[r2SCAN] trigonal LaAg₈Sn₃ (P3m1): product of resistivity and electron mean free path along the least favourable axis = 27.9 ×10⁻¹⁶ Ω m²
[r2SCAN] Sr3Mg2In (P-3m1): product of resistivity and electron mean free path along the least favourable axis = 25.2 ×10⁻¹⁶ Ω m²